optB88-vdW gives a neutral Mn-on-Ti antisite in TiMn2Al in Fm-3m (32-atom cell) (remark: doubtful) a density of electronic states g(E) within roughly 0.4 eV on either side of the Fermi level of 0.848 states/eV per atom, a DOS spin polarization near EF of -58.77 %, a net μ_spin per cell of 24.99 μB and a maximum spin magnetic moment on a single atom of 1.809 μB.
PBEsol gives FeMn₂CoNi₈ intermetallic in P3̄1m a density of electronic states g(E) within roughly 0.4 eV on either side of the Fermi level of 1.308 states/eV per atom, a DOS spin polarization near EF of -19.59 %, a Voigt–Reuss–Hill shear modulus of 96.07 GPa, a modulus of elasticity (Hill average) of 246.0 GPa, an elastic tensor component C11 of 313.8 GPa and an elastic tensor component C12 of 132.3 GPa.
rVV10 predicts that Cl_Se (next to 3 Pt) in Pt₃NiSe₈ (platinum nickel selenide) in R3̄m (1 out of 32) has a density of electronic states g(E) within roughly 0.4 eV on either side of the Fermi level of 0.341 states/eV per atom.
r2SCAN+SOC predicts that Y₃PtAl₃Si₂ (yttrium platinum aluminum silicide) in P6̄2m has a density of electronic states g(E) within roughly 0.4 eV on either side of the Fermi level of 0.356 states/eV per atom.
BEEF-vdW gives a neutral B vacancy (9-fold site) in W3CoB3 in Cmcm (42-atom cell) a density of electronic states g(E) within roughly 0.4 eV on either side of the Fermi level of 0.457 states/eV per atom.
r2SCAN+D3(BJ)+SOC predicts that Ti_Zr in Zr₂Ir₃PtSi₄ (zirconium iridium platinum silicide) in C222 (1 out of 6) has a density of electronic states g(E) within roughly 0.4 eV on either side of the Fermi level of 0.394 states/eV per atom.
HSE12 predicts that Sc4SbTe3 in Cmmm has a density of electronic states g(E) within roughly 0.4 eV on either side of the Fermi level of 0.492 states/eV per atom.
HSE06 predicts that Nb₂CSe₂ in P3̄m1 has a density of electronic states g(E) within roughly 0.4 eV on either side of the Fermi level of 0.213 states/eV per atom.
r²SCAN gives Zr substituting for Sc in Sc4TiN4 in I4/m (1 in 16) a density of electronic states g(E) within roughly 0.4 eV on either side of the Fermi level of 0.436 states/eV per atom.
SG4 gives W substituting for Rh in Ti2Rh in I4/mmm (1 in 9) a density of electronic states g(E) within roughly 0.4 eV on either side of the Fermi level of 0.854 states/eV per atom.
LDA gives Hf₃Ti₃Ge₂Si in P31m a density of electronic states g(E) within roughly 0.4 eV on either side of the Fermi level of 0.675 states/eV per atom.
r²SCAN gives MnPd10 in C2/m a density of electronic states g(E) within roughly 0.4 eV on either side of the Fermi level of 1.097 states/eV per atom, a DOS spin polarization near EF of -22.61 % and a maximum spin magnetic moment on a single atom of 4.261 μB.
HSE03 predicts that neutral Auᵢ in Sr₂Au₃Bi intermetallic in Fmmm (36-atom supercell) has a density of electronic states g(E) within roughly 0.4 eV on either side of the Fermi level of 0.259 states/eV per atom.
AM05 gives neutral V_Pd in LaIrPdGa₂ intermetallic in P4/nmm (30-atom supercell) a density of electronic states g(E) within roughly 0.4 eV on either side of the Fermi level of 0.672 states/eV per atom.
r2SCAN+SOC predicts that Pd_Rh in IrRhNi₂ intermetallic in I4̄m2 (1 out of 9) has a density of electronic states g(E) within roughly 0.4 eV on either side of the Fermi level of 1.290 states/eV per atom.
PBEsol predicts that Sn_Sb in SbTe₅ in P2/m (1 out of 4) has a density of electronic states g(E) within roughly 0.4 eV on either side of the Fermi level of 0.473 states/eV per atom.
r2SCAN+D3(BJ)-ATM predicts that Hf5ZrVN7 in R3m (remark: not the ground state; doubtful) has a density of electronic states g(E) within roughly 0.4 eV on either side of the Fermi level of 0.400 states/eV per atom.
r²SCAN predicts that a neutral Se vacancy (site 1 of 2) in NbWS3Se in P3m1 (48-atom cell) (remark: doubtful: the cells may differ in a second way, such as a distortion that only some of them made, so their differences needn't come from the stated change) has a density of electronic states g(E) within roughly 0.4 eV on either side of the Fermi level of 0.390 states/eV per atom.
PBEsol predicts that Au_Co in Heusler FeCo₂Ga (1 out of 16) has a density of electronic states g(E) within roughly 0.4 eV on either side of the Fermi level of 0.637 states/eV per atom, a DOS spin polarization near EF of -38.32 %, a net μ_spin per cell of 40.77 μB and a maximum spin magnetic moment on a single atom of 2.800 μB.
HSE12s gives Re_Ge in CuAl2-type FeGe₂ (1 out of 16) a density of electronic states g(E) within roughly 0.4 eV on either side of the Fermi level of 0.313 states/eV per atom, a DOS spin polarization near EF of -3.61 %, a net μ_spin per cell of 19.76 μB and a maximum spin magnetic moment on a single atom of 2.900 μB.
r²SCAN predicts that neutral V_Mn (next to 6 Mn and 8 Nb) in Nb₄Mn₅Al intermetallic in P4/mmm (40-atom supercell) has a density of electronic states g(E) within roughly 0.4 eV on either side of the Fermi level of 0.523 states/eV per atom, a DOS spin polarization near EF of 2.47 % and a maximum spin magnetic moment on a single atom of 3.511 μB.
HSE12s predicts that neutral Oᵢ in La₂Pd₃AuAs₄ (lanthanum palladium gold arsenide) in P4̄m2 (30-atom supercell) has a density of electronic states g(E) within roughly 0.4 eV on either side of the Fermi level of 0.264 states/eV per atom.
OFR2 predicts that neutral V_Ge in Sc₃Ag₄Ge₂ (scandium silver germanide) in P31m (27-atom supercell) has a density of electronic states g(E) within roughly 0.4 eV on either side of the Fermi level of 0.526 states/eV per atom.
HSE06 predicts that a neutral Ir vacancy in SrMgIrGe2 in I-4m2 (25-atom cell) has a density of electronic states g(E) within roughly 0.4 eV on either side of the Fermi level of 0.413 states/eV per atom.
r²SCAN gives La3LuCr4C2Si4 in Amm2 a density of electronic states g(E) within roughly 0.4 eV on either side of the Fermi level of 0.717 states/eV per atom and a La₂Cr₂CSi₂–Lu₂Cr₂CSi₂ mixing energy (I4/mmm endmembers as reference) of 16.09 meV per atom.
PBEsol gives Ba3Pt7Cu2 in R-3m a density of electronic states g(E) within roughly 0.4 eV on either side of the Fermi level of 0.446 states/eV per atom.
optB88-vdW gives As_P (site 1 of 2) in Y₅HfP₆ (yttrium hafnium phosphide) in C2/m (1 out of 18) a density of electronic states g(E) within roughly 0.4 eV on either side of the Fermi level of 0.184 states/eV per atom.
PBEsol predicts that neutral Ga_Cu (4-fold site) in YCu₂Ga₂ intermetallic in P4/nmm (30-atom supercell) has a density of electronic states g(E) within roughly 0.4 eV on either side of the Fermi level of 0.425 states/eV per atom.
LDA gives In substituting for Sn in Fe3SnC in Pm-3m (1 in 8) a density of electronic states g(E) within roughly 0.4 eV on either side of the Fermi level of 1.223 states/eV per atom and a maximum spin magnetic moment on a single atom of 0.001 μB.
PBEsol gives Na substituting for Si in Y5Si3 in P63/mcm (16.7% Na) a density of electronic states g(E) within roughly 0.4 eV on either side of the Fermi level of 0.846 states/eV per atom.
AM05 gives neutral Hᵢ in TaPtSSe₃ in P3m1 (24-atom supercell) a density of electronic states g(E) within roughly 0.4 eV on either side of the Fermi level of 0.380 states/eV per atom.
WC predicts that V₁₂Cr₂FeRu intermetallic in I4/mmm has a density of electronic states g(E) within roughly 0.4 eV on either side of the Fermi level of 1.060 states/eV per atom and a V₆CrRu–V₆CrFe mixing energy (P4/mmm endmembers as reference) of 1.929 meV per atom.